Crystal	Symmetry	Case	Functional	Remark	E_f [eV per atom]
Cs6TeSe5	P31m, No. 157	-	WC	doubtful: it includes the strain energy of another functional's geometry	-1.1
Li4CaPbP2H2	Amm2, No. 38	(1+1) SL	DFT-PBEsol	-	-0.5
BaCa2SnO	P4/mmm	-	DFT (LDA)	doubtful: it includes the strain energy of another functional's geometry	-1.7
Mn2CoSn	F-43m, No. 216	-	DFT-PBEsol	doubtful	0.1
CoIr2PdSi2Ge2	P1, No. 1	(2+2) SL	DFT-PBEsol	-	-0.6
Pd3Pt3Cu4	P2/c	2 + 2 superlattice	rMS-RPBEl	doubtful: it includes the strain energy of another functional's geometry	-0.1
Sc4As2BiSb	R-3m	1 + 1 superlattice	DFT-HSE06	doubtful: it includes the strain energy of another functional's geometry	-1.3
TiCoRhSi	Cmmm	2 + 2 superlattice	DFT-r2SCAN	-	-0.7
NiPdB	P4/nbm, No. 125	(2+2) SL	SOGGA11	-	-0.1
TaNbS4	P-6m2	3 + 3 superlattice	rVV10	-	-1.2
Ti2Pt	I4/mmm, No. 139	-	RPA@r²SCAN	-	-0.7
FeRuN4	P2/m, No. 10	(1+1) SL	DFT-r2SCAN	doubtful	0.3
Sn3Pb3S2Te4	Pm, No. 6	-	DFT-HSE06	-	-0.4
TiBrClI2	Cmmm, No. 65	(2+2) SL	r²SCAN+D3(BJ)	-	-1.4
Zn2C3	C2/m, No. 12	-	DFT-r2SCAN	-	0.5
SrLaCo	Cmcm, No. 63	-	optB86b-vdW	doubtful: it includes the strain energy of another functional's geometry	0.0
TaNbTe4	P3m1	2 + 2 superlattice	HSE06+D3(BJ)	doubtful: it includes the strain energy of another functional's geometry	-0.5
PdAuSn8	P2/c, No. 13	(2+2) SL	mBEEF	doubtful: it includes the strain energy of another functional's geometry	-0.2
Pb2Si5Ge5	Pm	1 + 1 superlattice	DFT-r2SCAN	-	0.2
AlNbO4	Fd-3m	-	DFT-PBEsol	-	-2.7
LaAg2AlIn	P4/mmm, No. 123	(2+2) SL	DFT-PBEsol	-	-0.3
In2SeSH2	Pm, No. 6	(2+2) SL	rev-vdW-DF2	-	-0.3
LaYPt4Ga4	P4mm, No. 99	(1+1) SL	AM05	doubtful: it includes the strain energy of another functional's geometry	-0.9
Pt5Ru	Cmmm	-	revTPSS	doubtful: it includes the strain energy of another functional's geometry	0.0